Calculated properties

PtCu3Au4 (C2/m) was studied in r2SCAN meta-GGA, where its interband imaginary permittivity ε″ at 0.5 eV equals 82, its interband imaginary permittivity ε″ at 0.75 eV equals 45, its interband imaginary permittivity ε″ at 1 eV equals 28, its interband imaginary permittivity ε″ at 1.25 eV equals 19, its interband imaginary permittivity ε″ at 1.5 eV equals 17 and its interband imaginary permittivity ε″ at 2 eV equals 14.

Within r2SCAN meta-GGA, barium indium germanide (Ba₄In₃Ge) (Pmm2) is found to have an elastic modulus c11 of 45.9 GPa, an elastic modulus c12 of 21.6 GPa, an elastic modulus c13 of 13.5 GPa, an elastic modulus c22 of 40.7 GPa, an elastic modulus c23 of 16.3 GPa and an elastic modulus c33 of 39.8 GPa.